Q: What does r2SCAN+rVV10 give for a 4-atom Ni cluster on bare rutile TiO2(110) (lowest heaped or upright form) (remark: depends on the slab's thickness)?
A: The shortest Ni-Ni internuclear distance in the cluster is 2.23 angstrom, the d_min to surface O is 1.95 angstrom, the cluster charge by Bader (QTAIM) partitioning is 1.28 e, the cluster-projected net spin moment, Hirshfeld scheme is 3.2 Bohr magnetons and the cluster/support interaction energy with the isolated cluster kept at its adsorbed geometry (positive for attraction) is 5.80 eV.

Task: estimate the r2SCAN+rVV10 result for Ni_5/ZnO(10-10) (wurtzite, bare surface) (energetically preferred 3D or upright adsorption geometry).
Answer: shortest Ni-Ni internuclear distance in the cluster 2.28 angstrom, d_min to surface O 1.98 angstrom, cluster charge by Bader (QTAIM) partitioning 0.90 e, cluster-projected net spin moment, Hirshfeld scheme 5.1 Bohr magnetons and cluster/support interaction energy with the isolated cluster kept at its adsorbed geometry (positive for attraction) 5.97 eV